Calculated properties

Compound & Symmetry & System & Theory & Remark & Result \\
\hline
K$_4$BePAs & #160 & neutral As-site vacancy ($\mathrm{V_{As}}$), 28-atom cell, from the pure elements & PBE+D3 & doubtful: it includes the strain energy of another functional's geometry & E$_{form}$ 3.76 eV \\
W$_2$TaMo & #40 & - & MS2 & doubtful: it includes the strain energy of another functional's geometry & E$_{form}$ 0.12 eV per atom \\